Q: What does HSE06 hybrid DFT give for NbPdSi (Pnma) (+2% uniaxial strain along [100], other dimensions held)?
A: The density of states within about 0.4 eV of the Fermi energy is 0.420 states/eV per atom, the E_strain is 5.388 meV atom⁻¹ and the uniaxial stress (+ tensile, − compressive) is 5.665 GPa.

Task: estimate the rev-vdW-DF2 result for ordered SnS1.5Te0.25Se0.25 (Pm).
Answer: density of states within about 0.4 eV of the Fermi energy 0.306 states/eV per atom

Q: What does r2SCAN meta-GGA give for Cu2In (Pnma)?
A: The density of states within about 0.4 eV of the Fermi energy is 0.246 states/eV per atom.

Q: What does r2SCAN meta-GGA give for ZrNbFe2P2 (Pmn21) (+4.5% shear strain between [001] and [010]) (remark: doubtful: the average over energy may be far from the value at the Fermi level itself, and can even change the other way)?
A: The density of states within about 0.4 eV of the Fermi energy is 0.590 states/eV per atom.